formula & system & functional & remark & migration energy within the (0 0 1) plane [eV] \\
\hline
4H-SiC & Al_i migration, charge state +1 & CCSD(T) embedded in RPA+ & this method missed its lab check & 1.29 \\